Simulation summary

formula & symmetry & functional & remark & result \\
\hline
SrMgTe2 & R-3m & PET-OMAD-S (machine-learned potential) & - & elastic constant C44 27.33 GPa; Poisson's ratio (Hill average) 0.259; longitudinal speed of sound in a polycrystal 3.793 km/s; transverse speed of sound in a polycrystal 2.163 km/s; elastic Debye temperature 229.1 K \\
Sc2InAl2N5 & R-3m & PET-MAD-S 1.6 (machine-learned potential) & - & elastic constant C44 142.8 GPa; Poisson's ratio (Hill average) 0.221; longitudinal speed of sound in a polycrystal 8.941 km/s; transverse speed of sound in a polycrystal 5.352 km/s; elastic Debye temperature 810.0 K \\
AuAgCu2 & #139 & EAM (force field) & - & elastic constant C44 60.44 GPa; Poisson's ratio (Hill average) 0.393; longitudinal speed of sound in a polycrystal 3.663 km/s; transverse speed of sound in a polycrystal 1.536 km/s; elastic Debye temperature 211.6 K \\
CaLuSeS & #160 & PET-MAD-S 1.6 (machine-learned potential) & - & elastic constant C44 61.25 GPa; Poisson's ratio (Hill average) 0.257; longitudinal speed of sound in a polycrystal 4.679 km/s; transverse speed of sound in a polycrystal 2.676 km/s; elastic Debye temperature 314.1 K \\
Co4Al3Si & P4/mmm & HSE06 & doubtful & elastic constant C44 132.4 GPa; Poisson's ratio (Hill average) 0.219; longitudinal speed of sound in a polycrystal 6.614 km/s; transverse speed of sound in a polycrystal 3.967 km/s; elastic Debye temperature 585.0 K \\
Ag5Cu3 & #123 & PET-OMat-S (machine-learned potential) & - & elastic constant C44 44.67 GPa; Poisson's ratio (Hill average) 0.376; longitudinal speed of sound in a polycrystal 3.734 km/s; transverse speed of sound in a polycrystal 1.664 km/s; elastic Debye temperature 223.9 K \\
Au2AgAl & #166 & MACE-MPA-0 (machine-learned potential) & - & elastic constant C44 34.74 GPa; Poisson's ratio (Hill average) 0.398; longitudinal speed of sound in a polycrystal 2.966 km/s; transverse speed of sound in a polycrystal 1.219 km/s; elastic Debye temperature 157.6 K \\
LaYO2 & #166 & SevenNet-0+D3(BJ) (machine-learned potential) & - & elastic constant C44 16.43 GPa; Poisson's ratio (Hill average) 0.385; longitudinal speed of sound in a polycrystal 5.186 km/s; transverse speed of sound in a polycrystal 2.246 km/s; elastic Debye temperature 276.0 K \\
NbWGeC3 & #156 & PET-MAD-S 1.6 (machine-learned potential) & - & elastic constant C44 54.01 GPa; Poisson's ratio (Hill average) 0.330; longitudinal speed of sound in a polycrystal 5.938 km/s; transverse speed of sound in a polycrystal 2.993 km/s; elastic Debye temperature 424.5 K \\
CdHgZn2Te4 & #82 & PET-OMat-S (machine-learned potential) & - & elastic constant C44 24.00 GPa; Poisson's ratio (Hill average) 0.301; longitudinal speed of sound in a polycrystal 3.182 km/s; transverse speed of sound in a polycrystal 1.698 km/s; elastic Debye temperature 176.3 K \\
MgCd2STe2 & I-4m2 & PET-OMAD-S (machine-learned potential) & - & elastic constant C44 16.03 GPa; Poisson's ratio (Hill average) 0.368; longitudinal speed of sound in a polycrystal 3.511 km/s; transverse speed of sound in a polycrystal 1.605 km/s; elastic Debye temperature 172.4 K \\
Ta3Mo2 & #166 & EAM (force field) & - & elastic constant C44 79.60 GPa; Poisson's ratio (Hill average) 0.321; longitudinal speed of sound in a polycrystal 4.804 km/s; transverse speed of sound in a polycrystal 2.468 km/s; elastic Debye temperature 319.9 K \\
SnGeSi4 & #156 & GFN1-xTB (tight binding) & - & elastic constant C44 29.62 GPa; Poisson's ratio (Hill average) 0.302; Vickers hardness (empirical estimate) 5.077 GPa; longitudinal speed of sound in a polycrystal 5.809 km/s; transverse speed of sound in a polycrystal 3.092 km/s; elastic Debye temperature 357.1 K \\
Y2CuO2 & #139 & MACE-MPA-0 (machine-learned potential) & - & elastic constant C44 11.16 GPa; Poisson's ratio (Hill average) 0.271 \\
Sn3Si2 & R3m & PET-OMAD-S (machine-learned potential) & - & elastic constant C44 21.26 GPa; highest zone-centre vibration of the computed cell 429.8 cm⁻¹; Poisson's ratio (Hill average) 0.301; Vickers hardness (empirical estimate) 3.670 GPa; longitudinal speed of sound in a polycrystal 4.203 km/s; transverse speed of sound in a polycrystal 2.243 km/s \\
ScLiZnAl & #216 & PBEsol & - & elastic constant C44 67.38 GPa; Poisson's ratio (Hill average) 0.225; longitudinal speed of sound in a polycrystal 6.079 km/s; transverse speed of sound in a polycrystal 3.620 km/s; elastic Debye temperature 475.7 K \\